1. ordered K$_{1.5}$Na$_{0.5}$Ga$_3$ in No. 107: r2SCAN (remark: doubtful: the cell and its end members may not have kept one structure) ΔH$_{mix}$ relative to K$_2$Ga$_3$ (I4/mmm) and Na$_2$Ga$_3$ (I4/mmm) 10.47 meV per atom